Computed values

Q: What does PBEsol on HSE06 geometries give for a Sc–vacancy defect pair (Sc_Hf–V_O) in polar orthorhombic HfO2 (Pca21, No. 29) (charge +2, spin 1/2, on the O site with 3 Hf at a mean 2.10 Å, about C1 symmetry, nucleus: Sc with 6 O at 2.05 to 2.26 Å, part of the defect, 2.26 Å from the atom with the most spin) (remark: the electron may be partly the host's own)?
A: The spin density integrated over the atom's Voronoi cell is -0.007 electrons.

Q: What does PBEsol on HSE06 geometries give for a complex of vanadium substituting for Si and a missing C atom in 4H-SiC (4H polytype, charge +2, spin 1/2, on the hexagonal site of C and the quasi-cubic site of Si, about Cs symmetry, nucleus: Si with 4 C at 1.88 to 1.91 Å, 3.31 Å from the atom with the most spin)?
A: The spin density integrated over the atom's Voronoi cell is 0.010 electrons.